r²SCAN shifted to the HSE06 gap run on HfNH [F-43m] finished: zero-frequency electronic refractive index = 2.85, optical permittivity ε_opt = 8.12, real refractive index (589 nm) = 3.06, constringence = 10, E_onset (direct absorption, α = 1/μm) = 3.31 eV, calculated optical absorption onset relative to E_g = 0.29 eV
r²SCAN+rVV10 shifted to the HSE06 gap run on RbNbOCl4 [C2] finished: zero-frequency electronic refractive index = 1.93, optical permittivity ε_opt = 3.73, real refractive index (589 nm) = 2.00, long-wavelength refractive-index anisotropy = 0.105, birefringence value (Δn) at λ = 589 nm = 0.143, constringence = 17